Simulation summary

r²SCAN+rVV10 gives Gd2(C3H2O6)3·6H2O (R32) a mean Bader basin volume (Gd) of 13.5 Å³, a mean Bader basin volume (H) of 1.6 Å³, a mean Bader basin volume (C) of 4.7 Å³ and a mean Bader basin volume (O) of 15.8 Å³.
r²SCAN+rVV10 gives monoclinic Ag2 Bi1 Ca2 Sb1 (Pm) a formation energy of -0.68 eV/atom.